crystal & system & functional & remark & ground-state Bader charge of Ir [e] & Q_Bader of Ir (final state, incl. core-hole charge) [e] \\
\hline
Ir(111) (clean surface) & surface Ir atom (bonded to 9 Ir, and to Ni of the adsorbate; level with the adsorbate-free surface's top heavy atom) beside the adsorbed product of the step Ni(CO)4 → Ni(CO)3* + CO*, coverage 0.98 per nm² & r2SCAN on r2SCAN+rVV10 geometries & the product may have lower forms & -0.12 & -0.28 \\